Calculated properties

| compound | space group | method | V/N [A^3/atom] |
|---|---|---|---|
| LiZrPtIn | F-43m | PBEsol | 16.9 |
| KSnH | Ama2 | PBEsol | 26.6 |
| Y3TiN4 | Cmmm | r2SCAN-L | 13.1 |
| titanium trialuminide | P4/mmm | HISS | 16.2 |